According to r2SCAN, VFeB2 (Imma) has a ρ of 6.24 g cm⁻³, an E_compound − E_competing phases of 65 meV/atom, an E_coh per atom of 5.99 eV atom⁻¹ and a DOS(EF) of 0.43 per eV per atom.

At the r²SCAN+U level, Sr2NiIrO6 (R-3) shows a ρ of 7.12 g cm⁻³ and an E_compound − E_competing phases of -39 meV/atom.